Simulation summary

Calculations on the reaction MoCl5* → MoCl4* + Cl* on Mo(110) precovered with 10.7 O per nm² (1.12 nm² cell) with harmonic transition-state theory on r2SCAN+rVV10//rev-vdW-DF2 (remark: the same calculation in rev-vdW-DF2 missed its lab check on clean surfaces' barriers; the layer has a lower arrangement that the search missed; the layer rearranges into a higher form than its reference, and a lower one may exist; further bonds break past the saddle) yield a log10 of the reaction probability per collision from the gas (300 °C, if the layer doesn't block it) of 0.0.

Calculations on the reaction CH3CH(CH3)OH* → CH3CH(CH3)O* + H* on Ru(0001) precovered with 1.9 (EtCp) per nm² (1.59 nm² cell) with harmonic transition-state theory on r2SCAN+rVV10//rev-vdW-DF2 (remark: the same calculation in rev-vdW-DF2 missed its lab check on clean surfaces' barriers; any barrier to entering the layer is left out; may be too fast, as any rise to the separated fragments isn't counted) yield a log10 of the reaction probability per collision from the gas (300 °C, if the layer doesn't block it) of 0.0.